Simulation summary

Q: What does r2SCAN linear response give for full-Heusler Ni$_{2}$MnSn (transition: Curie)?
A: The mean-field Curie temperature from linear-response theory is 540 K, the Weiss temperature from linear-response exchange parameters is 540 K and the width of the magnon spectrum calculated by linear response is 92 meV.
When it is measured, the Curie-Weiss temperature is 363 K (L2_1 Heusler).

Task: estimate the r2SCAN linear response result for Mn$_{3}$Co$_{8}$Si$_{5}$ (space group Pm-3m, No. 221) (transition: Curie).
Answer: mean-field Curie temperature from linear-response theory 1566 K, Weiss temperature from linear-response exchange parameters 1252 K, width of the magnon spectrum calculated by linear response 879 meV and D$_{sw}$ (linear response) 661 meV Å²